First-principles data

[r²SCAN] Si substituting for Co at the coincidence interface of Si-terminated CoSi2(111) with β-Si3N4(0001), one antisite atom per 0.49 nm², matched at 4:1 surface cells, rotated by 0°, Si3N4 strained by -1.2% and -1.2% (remark: this method missed its lab check; an idealized interface, with no sites tried inside the Si3N4; the fracture surfaces are metastable): negative of the Rice–Wang embrittling potency for an antisite atom on the CoSi2 fracture surface = -0.34 eV, change in the work of separation per unit area, antisite atom on the CoSi2 fracture surface = -0.11 J m-2
[GGA-PBEsol] cubic diamond (C), substitutional hydrogen atom (H_C), defect charge +1, H relaxes away from the ideal site (remark: from a small supercell, whose images affect the defect strongly): on-site IFC of H (softest axis) = 5.9 eV/Å², intermediate principal on-site spring constant k_mid of hydrogen = 5.9 eV/Å², on-site spring constant k_max of hydrogen in the direction of greatest stiffness = 36.6 eV/Å²
[rev-vdW-DF2] Si3H8 adsorbed on Mo/Si-terminated tetragonal MoSi2(110) (remark: this method missed its lab check; an adsorbate has partly split): adsorption energy ΔE_ads (exothermic negative) = -3.24 eV, ΔE_form (ref. SiH4(g) and H2(g)) = -3.08 eV
[r2SCAN+rVV10] B1-phase AlN with Mg occupying 8.33% and Zr occupying 8.33% of cation sites, zero pressure, one Al40Mg4Zr4N48 SQS: Al effective coordination number = 5.9, mean interatomic distance from Al to its bonded neighbors = 2.040 Å, Zr effective coordination number = 5.9, mean interatomic distance from Zr to its bonded neighbors = 2.141 Å, Mg effective coordination number = 5.9, mean interatomic distance from Mg to its bonded neighbors = 2.127 Å
[RPBE ΔSCF on r2SCAN+rVV10 geometries] gaseous neopentane, C atom (bonded to 3 H and C; one of 4 alike), one molecule in free space: C 1s core ionization energy (vacuum-level reference, calibrated using one measured peak) = 290.25 eV, C 1s XPS peak shift in binding energy, referenced to C with 4 bonded H neighbours in CH4 vapour = -0.59 eV
[HSE] wurtzite GaN [P6_3mc], nitrogen-site silicon (Si_N), charge 0, spin 1/2, about C1 symmetry, nucleus: Ga with 4 N at 1.93 to 1.95 Å, 4.94 Å from the atom with the most spin (remark: the isotropic part lacks core polarization): isotropic hf interaction constant a of ⁶⁹Ga = 22.3 MHz, axial hyperfine coupling constant b of ⁶⁹Ga (with A∥ = a + 2b) = 2.80 MHz
[GGA-PBEsol] hydroxylated α-Al2O3(0001) surface with 15.3 bridging OH groups per nm², band of the skeletal bend at Al bonded to six O (mixed with the antisymmetric Al-O stretch of O bonded to two Al and Hf; skeletal bend at Hf bonded to six O; one mode per cell) at the reacting site after the step O-H* + Hf(OMe)4 → O-Hf(OMe)3* + MeOH, A_cell = 1.4 nm² (remark: not checked against measurements; the product may have lower forms; less sure, as it couples to atoms that were held; rough, from few k-points): in-plane IR intensity per cell (x + y) = 140 km/mol
[r2SCAN-D4//ωB97X-D3(BJ)] gas-phase dissociative ionization e⁻ + Zn(Me-amd)2 → Zn(Me-amd)⁺ + Me-amd + 2 e⁻, Me-amd: N,N'-dimethylacetamidinato (remark: not checked against measurements): thermochemical threshold at 0 K = 10.15 eV
[LAK on r2SCAN geometries] In-Ga-Zn oxide (amorphous, 1:1:2 metal atomic ratio), O atom (bonded to 2 In and 2 Zn; 2.55 Å from the defect) at interstitial H (charge -1; as a hydroxyl; nearest metals Zn at 2.3 Å, Zn at 2.5 Å, Zn at 2.6 Å, In at 2.9 Å and Zn at 2.9 Å) (remark: such values missed their lab check; a learned potential made the glass; it may ionize in a larger cell; metals trap two of the electrons, and in HSE06 such forms are almost never as stable as charge +1; includes a lasting rearrangement of the glass): ¹⁷O quadrupole coupling constant (C_Q) = -2.77 MHz
[HSE06-D3(BJ)//r2SCAN+rVV10] NH2/NH-terminated amorphous Si3N4 (4.3 NH2/nm², 4.3 NH/nm²), reaction [C5H7O2]* + Ru(cymene)(chd) → [C5H7O2]Ru(cymene)* + chd (Ru(cymene)(chd) = (1,3-cyclohexadiene)(p-cymene)ruthenium) at a full inhibitor layer of acetylacetone (enol) (bound by Hacac + NH2* → C5H7O2* + NH3; 3.4 per nm²), less one molecule per cell,, slab cell with a surface area of 1.16 nm² (remark: not checked against measurements; from a constrained structure, not a true saddle; its edge-sharing tetrahedra may be unusually reactive; one patch of a glass that a learned potential made; the products lie above the transition state; the slab has a lower form): energy of the transition state with respect to the separated reactants = 2.11 eV
[r2SCAN+rVV10] one Au atom on free-standing monolayer 1T-PtSe2 with one Se vacancy in the upper face (remark: this method missed its lab check): depth of the deepest binding site below the free-atom energy (positive if bound) = 3.63 eV, energy at the penetration transition state, referenced to the free atom = -1.06 eV, most favourable site energy per Au atom relative to bulk Au = 0.19 eV, transition-state energy for passing through the sheet, relative to bulk Au = 2.75 eV, most favourable site energy, adatom on the perfect sheet taken as zero = -2.09 eV, energy relative to an adatom on the pristine sheet at the transition state for passing through = 0.47 eV
[r2SCAN+rVV10] Ruddlesden-Popper Sr3Ti2O7 supercell (2 f.u.) containing 1 La on the Sr sublattice and 1 Al on the Ti sublattice, lowest arrangement found, stress-free, space group Amm2 (remark: not checked against measurements): ⟨Al–X⟩ bond length = 1.918 Å, minimum bond length around Al = 1.906 Å, effective coordination number (ECoN) of Al = 6, greatest distance of any Al atom from its ideal site = 0.04 Å, greatest distance of any O atom from its ideal site = 0.17 Å